We ran GW (G₀W₀@r²SCAN) on MgSnO$_3$ (Cmcm) and found that its median energy of the optical transitions is 11.55 eV.
We ran r²SCANh on columbite-type SnO$_2$ and found that its median energy of the optical transitions is 10.69 eV.
When CaSb2O4 (C2/m) is calculated with PBEsol, the median energy of the optical transitions is 6.004 eV.
We ran r²SCAN on tausonite (SrTiO$_3$) and found that its median energy of the optical transitions is 6.219 eV.
When Zn2C (Fm-3m) is calculated with HSE06, the median energy of the optical transitions is 5.318 eV.
When CuHg$_2$BS$_4$ (I$\bar{4}$) is calculated with r²SCAN, the median energy of the optical transitions is 3.836 eV.
When SnSiO$_4$ (Cmmm) is calculated with r²SCAN, the median energy of the optical transitions is 11.75 eV.
When MgZnC (P4/nmm) (3/3 SL) is calculated with r²SCAN, the median energy of the optical transitions is 4.697 eV.
We ran r²SCAN on Ba2CPNI2 (Cm) and found that its median energy of the optical transitions is 6.500 eV.
We ran TASK on LaYAl$_2$O$_6$ (P4/mmm) (1/1 SL) and found that its median energy of the optical transitions is 10.71 eV.
When ScInN$_2$ (P$\bar{4}$2$_1$m) (2/2 SL) is calculated with B1WC, the median energy of the optical transitions is 6.816 eV.
We ran HSE06+BSE on CsRbC$_2$N$_2$ (Pm) (1/1 SL) and found that its median energy of the optical transitions is 9.449 eV.
When Sc$_2$InAlN$_4$ (Pm) is calculated with DD-r²SCANH, the median energy of the optical transitions is 7.552 eV.
We ran HSE06 on CuBSeS (P$\bar{4}$) (2/2 SL) and found that its median energy of the optical transitions is 6.802 eV.
We ran DD-r²SCANH on LaYZn2As2O2 (P4mm) (1/1 SL) and found that its median energy of the optical transitions is 4.977 eV.
When Rb$_2$CuAuC$_4$ (P4/mmm) (2/2 SL) is calculated with N12-SX, the median energy of the optical transitions is 6.105 eV.
We ran WC on Mg$_3$ZnS$_4$ (P$\bar{4}$3m) and found that its median energy of the optical transitions is 6.508 eV.
When KNbO$_3$ (P4mm) is calculated with HSE06, the median energy of the optical transitions is 8.697 eV.
We ran LDA on LiBSe2 (I-42d) and found that its median energy of the optical transitions is 5.833 eV.
We ran HSE06 on ScGaInAlN$_4$ (P1) (2/2 SL) and found that its median energy of the optical transitions is 7.677 eV.
When Ge$_2$SeTe (Pm) is calculated with rev-vdW-DF2, the median energy of the optical transitions is 2.332 eV.
We ran mBJ on Cu$_2$AlGaS$_4$ (I$\bar{4}$) (1/1 SL) and found that its median energy of the optical transitions is 6.807 eV.
We ran r²SCAN on ZrSnSi$_2$O$_8$ (I$\bar{4}$) (1/1 SL) and found that its median energy of the optical transitions is 10.30 eV.
When Ga$_4$Se$_4$TeS (Imm2) (1/1 SL) is calculated with B3LYP, the median energy of the optical transitions is 6.436 eV.
We ran WC on CaBi$_2$O$_4$ (C2/m) and found that its median energy of the optical transitions is 6.128 eV.
We ran DSH on LiBS$_2$ (I$\bar{4}$2d) and found that its median energy of the optical transitions is 8.443 eV.
We ran PBEsol+D3(BJ) on chalcopyrite CuGaS$_2$ and found that its median energy of the optical transitions is 4.658 eV.
We ran HSE06 on Cu4Ge2TeSSe4 (Cm) (1 + 1 superlattice) and found that its median energy of the optical transitions is 3.525 eV.
We ran vdW-DF2 on Mg$_3$ZnSe$_2$S$_2$ (Pm) (2/2 SL) and found that its median energy of the optical transitions is 5.850 eV.
When Mg$_2$C$_3$ (C2/m) is calculated with r²SCAN, the median energy of the optical transitions is 4.572 eV.
When montroydite (HgO) (Pnma) is calculated with r²SCAN+D4, the median energy of the optical transitions is 5.707 eV.
We ran HSE06 on RbO (Cmce) and found that its median energy of the optical transitions is 12.39 eV.